First-principles data

[PET-OMat-S (machine-learned potential)] BHf2N (space group Cmcm), (100) surface, slab thickness = 8.3 Å: γ_surf = 2.4 J/m^2
[rVV10] Ge4IrRh (space group I41/amd), (110) surface, slab thickness = 4.2 Å (remark: doubtful: it includes the strain energy of another functional's geometry): γ_surf = 1.0 J/m^2
[r2SCAN] BNb2Ru6 (space group Fm-3m), (111) surface, slab thickness = 13.6 Å: γ_surf = 2.8 J/m^2
[r2SCAN] AlN2RuTi4 (space group P-6m2), (11-20) surface, slab thickness = 5.9 Å: γ_surf = 2.4 J/m^2
[PBEsol] CuPt5 (space group C2/m), (110) surface, slab thickness = 8.0 Å: γ_surf = 2.2 J/m^2
[HSE06] Nb3Ru4Al (space group P4/mmm), (110) surface, 8.7 Å film (remark: doubtful: it includes the strain energy of another functional's geometry): γ_surf = 2.3 J/m^2
[r2SCAN] B4YZr (space group P6/mmm), (11-20) surface, slab thickness = 6.4 Å: γ_surf = 2.9 J/m^2
[r²SCAN+SOC] Ag8Sn (space group I4/mmm), (001) surface, slab thickness = 6.1 Å (remark: doubtful: it includes the strain energy of another functional's geometry): γ_surf = 0.9 J/m^2